According to PBEsol, Hg2SSe (space group No. 122) has a mean atomic volume of 27.2 Å3/atom.
According to PBEsol, PtPdZn4 (space group C2/m) has a mean atomic volume of 13.8 Å3/atom.
At the PBEsol level, Pb2OPo (space group No. 129) shows a mean atomic volume of 26.9 Å3/atom.
According to MACE-MPA-0 (machine-learned potential), BeCdSeTe (space group No. 156) has a mean atomic volume of 26.2 Å3/atom.
At the rev-vdW-DF2 level, Ge4Ga4Bi4SeS3 (space group No. 156) shows a mean atomic volume of 27.2 Å3/atom.
At the HSE06 level, Sr2CuSb (space group I4/mmm) shows a mean atomic volume of 30.5 Å3/atom.
According to r²SCAN, Pd6AuZn2 (space group Fmmm) has a mean atomic volume of 14.8 Å3/atom.
At the r²SCAN level, HfZr5C4 (space group C2/m) shows a mean atomic volume of 15.5 Å3/atom.